Calculated properties

cubic As3PPu4 (No. 221), under biaxial strain of +0.5% in the (001) plane / PBEsol / DOS near E_F (about ±0.2 eV): 3.579 states/eV per atom / spin polarization near the Fermi level: 97.65 % / largest local spin magnetic moment μ_spin: 4.636 Bohr magnetons / E_strained − E_unstrained: 1.007 meV/atom / average in-plane normal stress (+ tensile, − compressive): 1.197 GPa
monoclinic Cu2HgPbSe2Te2 (No. 5), -3% uniaxial strain parallel to [001] / HSE06 / DOS near E_F (about ±0.2 eV): 0.089 states/eV per atom
tetragonal Co8Ir (No. 139) / LDA / DOS near E_F (about ±0.2 eV): 1.481 states/eV per atom / spin polarization near the Fermi level: -26.76 % / largest local spin magnetic moment μ_spin: 1.497 Bohr magnetons
V4W (R-3m) / TM / DOS near E_F (about ±0.2 eV): 1.434 states/eV per atom
tetragonal Mg5Pd4Pt (No. 123) / rVV10 (remark: doubtful) / DOS near E_F (about ±0.2 eV): 0.278 states/eV per atom
orthorhombic Al2Pt5Zn (No. 65), in the unit cell of Ni5ZnAl2 / r2SCAN / DOS near E_F (about ±0.2 eV): 0.114 states/eV per atom
D019 Co3W (No. 194) / HSE06 / DOS near E_F (about ±0.2 eV): 0.248 states/eV per atom / spin polarization near the Fermi level: -18.77 % / largest local spin magnetic moment μ_spin: 1.180 Bohr magnetons
hexagonal PdSe2Ti6 (No. 189) / PBEsol / DOS near E_F (about ±0.2 eV): 0.597 states/eV per atom / G_H: 68.53 GPa / aggregate Young's modulus Y (VRH): 177.7 GPa / second-order elastic constant C11: 242.4 GPa / second-order elastic constant C12: 108.3 GPa / second-order elastic constant C13: 99.78 GPa
tetragonal As2BaMnO2PbZn2 (No. 107) / WC / DOS near E_F (about ±0.2 eV): 0.155 states/eV per atom / spin polarization near the Fermi level: -32.17 % / largest local spin magnetic moment μ_spin: 4.282 Bohr magnetons
hcp Pd / LAK / DOS near E_F (about ±0.2 eV): 2.430 states/eV per atom / Fermi velocity averaged over the Fermi surface: 2.283 10⁵ m/s
rhombohedral BaCu2Ir (No. 166), in the unit cell of BaNiCu2 / r2SCAN / DOS near E_F (about ±0.2 eV): 0.536 states/eV per atom / Fermi velocity averaged over the Fermi surface: 4.166 10⁵ m/s / G_H: 27.58 GPa / aggregate Young's modulus Y (VRH): 75.56 GPa / second-order elastic constant C11: 224.8 GPa / second-order elastic constant C12: 112.8 GPa
1T-PtSe2 (No. 164), under biaxial strain of +1.5% in the (0001) plane / rev-vdW-DF2 / DOS near E_F (about ±0.2 eV): 0.286 states/eV per atom / Fermi velocity averaged over the Fermi surface: 4.537 10⁵ m/s / E_strained − E_unstrained: 5.003 meV/atom / average in-plane normal stress (+ tensile, − compressive): 2.587 GPa